Computed values

LDA run on trigonal Pt₅S₈Se₂ (P3̄m1, No. 164), +3% [11̄00] uniaxial strain, lateral dimensions fixed finished: calculated lowest direct band-gap energy E_dir = 0.695 eV
GW (G0W0 from HSE06) run on rocksaline MgMoN₂ finished: calculated lowest direct band-gap energy E_dir = 2.430 eV